We ran CHGNet 0.3.0 (machine-learned potential) on Hf3CO2 (Immm) (+2% biaxial strain in the (001) plane) and found that its cell volume per atom is 12.7 Å^3/atom.
When ScSb2O4Cl (P4/mmm) is calculated with r2SCAN, the lowest ω_opt(Γ) (< 0 if imaginary) is 71.99 cm⁻¹, the κ_l,avg (300 K) is 4.593 W/mK, the lattice thermal conductivity κ_⊥ (normal to c) at 300 K is 6.075 W/mK, the κ_L along the c axis at 300 K is 1.629 W/mK and the orientation-averaged phonon thermal conductivity at 300 K for isotopically pure material is 4.614 W/mK.